[r2SCAN+rVV10] 4H-SiC(000-1):H (1 ML H on the top C layer) after substitution of 9.2 H nm⁻² by I, 0.98 nm² cell (remark: on the hexagonally stacked one of this polytype's two terraces; this coverage is unstable against its neighbours, or a lower structure was missed): broken backbonds per supercell = 0
[r2SCAN+rVV10] initially unpassivated niobium (110) surface with iodine adsorbed to an areal density of 6.5 atoms/nm², 0.92 nm² cell: broken backbonds per supercell = 0
[r2SCAN+rVV10] initially bare α-Al2O3(1-102), after replacing 12.3 O per nm² by S, 1.22 nm² cell (remark: a rebuilt layer, which a real surface needn't reach): broken backbonds per supercell = 15
[r2SCAN+rVV10] rearranged bare monoclinic ZrO2(001) after adsorption of 8.4 HF/nm², 1.07 nm² cell (remark: a rebuilt layer, which a real surface needn't reach): broken backbonds per supercell = 2
[r2SCAN+rVV10] initially clean monoclinic WO3(001) with 5.5 HF per nm² adsorbed, 1.08 nm² cell: broken backbonds per supercell = 0
[r2SCAN+rVV10] AlN(0001) with 8.0 × 10¹⁴ HF/cm² adsorbed on an initial termination of 75% Al–OH and 25% Al–H2O, 1.00 nm² cell (remark: a rebuilt layer, which a real surface needn't reach; the polar slab has an unscreened field; the starting surface has a lower form): broken backbonds per supercell = 6
[r2SCAN+rVV10] Ge(100) 2×1 with both atoms of every dimer bearing one Cl, and F in place of 1.6 Cl per nm², 1.28 nm² cell: broken backbonds per supercell = 0
[r2SCAN+rVV10] initially bare Si(111), with adatoms and rest atoms (2×2), after adsorbing 3.9 F per nm², 1.53 nm² cell: broken backbonds per supercell = 0
[r2SCAN+rVV10] initially bare GaAs(110), after adsorbing 4.4 H per nm², 1.35 nm² cell: broken backbonds per supercell = 0
[r2SCAN+rVV10] initially unpassivated molybdenum (100) surface with bromine adsorbed to an areal density of 10.1 atoms/nm², 0.79 nm² cell (remark: r2SCAN+rVV10's magnetism here may be an artefact): broken backbonds per supercell = 0
[r2SCAN+rVV10] initially bare Ta(110), after adsorbing 9.8 Cl per nm², 0.92 nm² cell: broken backbonds per supercell = 0
[r2SCAN+rVV10] initially unpassivated iridium (100) surface with nitrogen adsorbed to an areal density of 10.2 atoms/nm², 1.18 nm² cell (remark: a rebuilt layer, which a real surface needn't reach): broken backbonds per supercell = 21
[r2SCAN+rVV10] a rearranged form of α-cristobalite SiO2(101) with NH2, after replacing 1.2 NH2 per nm² by F, 1.63 nm² cell (remark: the surface is metastable, as it has a lower form): broken backbonds per supercell = 0